Simulation summary

Calculations on a Ga atom (bonded to 5 O; 3.61 Å from the defect) at interstitial H (charge -1; as a hydroxyl; nearest metals Ga at 2.2 Å, In at 2.6 Å, In at 2.6 Å, Zn at 2.9 Å and In at 3.4 Å) in a-InGaZnO4 (cooling rate 270 K/ps) with HSE06 on r2SCAN geometries (remark: such values missed their lab check; a learned potential made the glass; it may ionize in a larger cell; metals trap two of the electrons, and in HSE06 such forms are almost never as stable as charge +1) yield a ⁷¹Ga C_Q of 12.3 MHz.